DFT results

Within r²SCAN, a vacant oxygen site neighboring a vacant oxygen site (VO–VO) in quartz (silica) (P3221) (total magnetization (μB): 1 for q = +3, 0 for q = +2, metastable minimum for q = +2) (remark: one charge is never the lowest (negative U); an unsure charge correction; one vibration describes it poorly; such values missed their lab check) is found to have a Huang Rhys factor (charge +3, from the geometry of charge +2) of 29, an effective phonon energy (charge +3, along the +3/+2 configuration coordinate) of 56 meV, a Huang Rhys factor (charge +2, from the geometry of charge +3) of 78, an effective phonon energy (charge +2, along the +3/+2 configuration coordinate) of 31 meV and an emission width at 0 K (electron capture at charge +3) of 0.51 eV.